[r2SCAN] anti-CdI2-type dititanium oxide [P-3m1]: mean atomic volume = 12 Å³/atom
[PBEsol+U] monoclinic BeCu2GeS4 [C2]: mean atomic volume = 17 Å³/atom
[PBEsol] NbP2 [P-1]: mean atomic volume = 16 Å³/atom
[r2SCAN+D4+SOC] LaOH [R-3m]: mean atomic volume = 16 Å³/atom
[HISS] orthorhombic MnFeCo4Ni4 [Pmm2] (remark: doubtful: the cell isn't fully relaxed): mean atomic volume = 12 Å³/atom
[r2SCAN+D3(BJ)-ATM] orthorhombic K2TlCl3 [Immm]: mean atomic volume = 31 Å³/atom
[PBEsol] cubic cesium hexafluoroscandate [Fm-3m]: mean atomic volume = 22 Å³/atom
[r2SCAN] K5LiSb2 [R-3m]: mean atomic volume = 38 Å³/atom
[PET-MAD-S 1.6 (machine-learned potential)] Nb2MoSi2 [P4/mbm]: mean atomic volume = 15 Å³/atom
[PET-OMAD-S (machine-learned potential)] monoclinic CdHgZn2Se4 [Cm]: mean atomic volume = 25 Å³/atom
[N12] orthorhombic Sc5AgSe4S4 [Imm2]: mean atomic volume = 23 Å³/atom
[WC] cubic YMnAl3 [Pm-3m]: mean atomic volume = 18 Å³/atom
[r2SCAN+rVV10] monoclinic In2ZrSe3 [P21/m]: mean atomic volume = 27 Å³/atom
[r2SCAN] monoclinic Ti3MoC4 [C2/m]: mean atomic volume = 10 Å³/atom
[PBEsol] cubic ordered AlAs0.25P0.75 [Pm-3m]: mean atomic volume = 16 Å³/atom
[PBEsol] orthorhombic Sc2Ru3Al [Cmmm]: mean atomic volume = 15 Å³/atom